Computed values

According to BEEF-vdW, Ir substituting for Rh in RhCo2Ni3Al6 (P4mm, no. 99) (1 in 4) (remark: doubtful) has a total spin moment per cell of 1.958 μB. At the mBEEF level, a neutral B self-interstitial in CaPt3B (P-31m, no. 162) (30-atom cell) shows a density of states within about 0.4 eV of the Fermi energy of 0.310 states/eV per atom. According to HSE06, β-RbCrCl3 (C2/m, no. 12) (remark: not the ground state) has a unit-cell parameter a of 12.39 Å, a lattice parameter b of 7.118 Å, a lattice parameter c of 6.479 Å, a crystal density of 2.850 g/cc, an average distance from each atom to its closest neighbor of 2.577 Å and a β (conventional cell) of 96.01 deg. According to rMS-RPBEl, RbNaTeBr6 (P312, no. 149) (remark: doubtful: it includes the strain energy of another functional's geometry) has a formation energy per atom of -0.97 eV per atom.